Simulation summary

Calculations on H2* → 2 H* on F-precovered Ir(111) (7.8 F/nm²) (1.03 nm² cell) with harmonic transition-state theory on r²SCAN+rVV10//rev-vdW-DF2 (remark: the same calculation in rev-vdW-DF2 missed its lab check on clean surfaces' barriers; an adsorbed state may be short-lived) yield a log10 of the forward rate constant in s⁻¹ (200 °C) of 13.0, a log10 of the forward rate constant in s⁻¹ (300 °C) of 13.1 and a log10 of the forward rate constant in s⁻¹ (400 °C) of 13.1.